First-principles data

According to r²SCAN+D3(BJ), a sheet of AgF₁₂P₂ (P-1) (1 layer) (remark: doubtful: the average over energy may be far from the value at the Fermi level itself, and can even change the other way) has a N(E) within ~0.2 eV of E_F of 0.366 states/eV per atom.
At the HSE06 level, the (001) face of SbTaTi (I4/mmm) (21.4 Å film) shows a N(E) within ~0.2 eV of E_F of 0.548 states/eV per atom.
According to r²SCAN+rVV10, AlCo₃Pt₂ (P4/mmm) has a N(E) within ~0.2 eV of E_F of 0.515 states/eV per atom, a spin polarisation near the Fermi level of -39.90 % and a maximum local spin moment of 2.214 Bohr magnetons.
According to PBEsol, Cr₄Fe₅ (I4/mmm) has a N(E) within ~0.2 eV of E_F of 0.926 states/eV per atom, a spin polarisation near the Fermi level of 15.05 %, a polycrystalline shear modulus in the Voigt-Reuss-Hill approximation of 111.8 GPa, an isotropic Young's modulus in the Voigt–Reuss–Hill (VRH) scheme of 290.2 GPa, a second-order elastic constant C11 of 358.8 GPa and a second-order elastic constant C12 of 175.2 GPa.
At the r²SCAN+D3(BJ)-ATM level, the (100) face of Al₂MgPt₅ (I4/mmm) (10.0 Å film) shows a N(E) within ~0.2 eV of E_F of 0.429 states/eV per atom.
At the PBEsol level, the (010) face of GeInLa₂ (Amm2) (9.2 Å film) shows a N(E) within ~0.2 eV of E_F of 1.103 states/eV per atom.
At the PBEsol level, Ti3Al (Pmmn) shows a N(E) within ~0.2 eV of E_F of 0.936 states/eV per atom.
According to HSE06, a (100) film of Au2Cu8Ge (about 13 Å thick (on the ordered crystal's own axes)) has a N(E) within ~0.2 eV of E_F of 0.246 states/eV per atom.
At the HSE06 level, the (110) face of InRu₂Ta (Fm-3m) (8.9 Å film) (remark: doubtful) shows a N(E) within ~0.2 eV of E_F of 0.331 states/eV per atom.
At the BEEF-vdW level, the (10-10) surface of Mg4AuZn3 (R-3m) (5.3 Å film) shows a N(E) within ~0.2 eV of E_F of 0.433 states/eV per atom.
According to BLYP, the (101) surface of Hf4SiP (P4/mcc) (6.0 Å film) has a N(E) within ~0.2 eV of E_F of 0.827 states/eV per atom.
At the PBEsol level, GaO₂Pd (R-3m) shows a N(E) within ~0.2 eV of E_F of 0.121 states/eV per atom.
At the HSE06 level, the (311) face of L12 NbRu₃ (3.5 Å film) shows a N(E) within ~0.2 eV of E_F of 0.849 states/eV per atom.
According to r²SCAN, the (10-10) face of AgCa₃Ga₃Sn₂ (P-62m) (18.8 Å film) (remark: doubtful) has a N(E) within ~0.2 eV of E_F of 0.368 states/eV per atom.
According to r²SCAN, the (110) face of Al₄PtRh₃ (P4/mmm) (10.4 Å film) has a N(E) within ~0.2 eV of E_F of 0.357 states/eV per atom.
According to TM, C₄RuSr₃ (C2/m) has a N(E) within ~0.2 eV of E_F of 0.150 states/eV per atom.
At the HSE06 level, Ag₂Al₄CuIr (P3m1) shows a N(E) within ~0.2 eV of E_F of 0.199 states/eV per atom.
At the optB88-vdW level, the (110) face of AuCuHfIn (F-43m) (4.6 Å film) shows a N(E) within ~0.2 eV of E_F of 0.688 states/eV per atom.
At the mBEEF level, the (100) face of Pd₃Pt₄Ru (I4/mmm) (9.7 Å film) shows a N(E) within ~0.2 eV of E_F of 1.577 states/eV per atom.
According to r²SCAN+SOC, Ga2Sn2Bi (P4/mbm) has a N(E) within ~0.2 eV of E_F of 0.410 states/eV per atom.
According to MS0, Hf₂NiP (P2₁/m) has a N(E) within ~0.2 eV of E_F of 0.567 states/eV per atom.
At the r²SCAN level, the (100) surface of In3Ga2Te3Se2 (I4/mmm) (6.2 Å film) shows a N(E) within ~0.2 eV of E_F of 0.346 states/eV per atom.
According to HISS, ordered Ta₀.₁Nb₀.₉ (P4/mmm) has a N(E) within ~0.2 eV of E_F of 1.208 states/eV per atom.
At the MS0 level, the (11-20) surface of BaNiCu2 (R3m) (4.2 Å film) shows a N(E) within ~0.2 eV of E_F of 0.592 states/eV per atom.
According to r²SCAN+rVV10+SOC, AuCuGe₂La (I-4m2) has a N(E) within ~0.2 eV of E_F of 0.255 states/eV per atom.
At the HSEsol level, a (11-20) film of Ni₂Pt₇ (about 7 Å thick ({211} on the underlying cubic axes), with Au for the outermost Pt) shows a N(E) within ~0.2 eV of E_F of 0.366 states/eV per atom, a spin polarisation near the Fermi level of -22.88 % and a maximum local spin moment of 1.453 Bohr magnetons.
At the HSE06 level, the (100) face of CaGaZn₃ (I4mm) (8.3 Å film) shows a N(E) within ~0.2 eV of E_F of 0.305 states/eV per atom.
At the PBEsol level, the (100) face of CSb₂Sc₂Y₂ (I4/mmm) (6.7 Å film) shows a N(E) within ~0.2 eV of E_F of 0.845 states/eV per atom.
According to HSE06, the (100) surface of Mg2Ir2Si (P4/mbm) (9.1 Å film) (remark: doubtful) has a N(E) within ~0.2 eV of E_F of 0.379 states/eV per atom.
At the r²SCAN level, AlCu₅Zn₂ (I4/mmm) shows a N(E) within ~0.2 eV of E_F of 0.260 states/eV per atom.
According to v2-sregTM, the (110) face of Zn₃Zr₂ (Fdd2) (7.7 Å film) has a N(E) within ~0.2 eV of E_F of 0.954 states/eV per atom.
According to optB86b-vdW, MnNiSn (F-43m) has a N(E) within ~0.2 eV of E_F of 0.638 states/eV per atom, an average v_F of 4.566 10⁵ m/s, a spin polarisation near the Fermi level of -4.61 % and a maximum local spin moment of 3.357 Bohr magnetons.